{"compound": "monoclinic Mg4 Pb4 S7 Se1", "space_group": "Cm", "method": "LDA", "hole mass (harmonic mean over directions) [m_e]": 0.331}
{"compound": "monoclinic In3 N4 Sc1", "space_group": "Pm", "method": "GGA-PBEsol", "hole mass (harmonic mean over directions) [m_e]": 0.321}